Calculated properties

Al2Sc (space group #227), suspended 0.8 nm diameter [110]-oriented nanowire, 15 atoms per repeat, as Al10Sc5, 300 K, current along the wire | PBEsol on rescaled r²SCAN geometries (remark: not checked against measurements) | ballistic conductance 2.10 G₀ | Sharvin conductance per unit area 0.324 ×10¹⁵ S/m² | (G_bal/A)/(G_bal/A)_bulk 0.595 | bulk-normalized conductivity (CRTA, same τ as bulk) 0.328 | percentage of ballistic conductance carried by majority-spin electrons 43 %
OsSi (space group #221), suspended 0.81 nm diameter [100]-oriented nanowire, 12 atoms per repeat, as Os6Si6, 300 K, current along the wire | PBEsol + non-self-consistent spin-orbit coupling on rescaled r²SCAN geometries (remark: not checked against measurements; functionals differ widely on its moments; its moments gain little, and may vanish with more k-points) | ballistic conductance 3.96 G₀ | Sharvin conductance per unit area 0.592 ×10¹⁵ S/m² | (G_bal/A)/(G_bal/A)_bulk 1.67 | bulk-normalized conductivity (CRTA, same τ as bulk) 0.548
NW2 (space group #141), suspended 0.55 nm diameter [110]-oriented nanowire, 12 atoms per repeat, as W8N4, 300 K, current along the wire | PBEsol + non-self-consistent spin-orbit coupling on rescaled r²SCAN geometries (remark: not checked against measurements; partly reconstructed from the ideal cut; functionals differ widely on its moments; its moments gain little, and may vanish with more k-points; run without spin, though it may be magnetic) | ballistic conductance at -0.2 eV relative to the Fermi level 1.13 G₀ | ballistic conductance at -0.1 eV relative to the Fermi level 1.02 G₀ | ballistic conductance at +0.1 eV relative to the Fermi level 1.17 G₀ | ballistic conductance at +0.2 eV relative to the Fermi level 0.456 G₀
Pt2Si (space group #139), suspended 0.77 nm diameter [100]-oriented nanowire, 12 atoms per repeat, as Pt8Si4, 300 K, current along the wire | PBEsol on rescaled r²SCAN geometries (remark: not checked against measurements; very sensitive to the Fermi level) | ballistic conductance 2.66 G₀ | Sharvin conductance per unit area 0.441 ×10¹⁵ S/m² | (G_bal/A)/(G_bal/A)_bulk 0.882 | bulk-normalized conductivity (CRTA, same τ as bulk) 0.168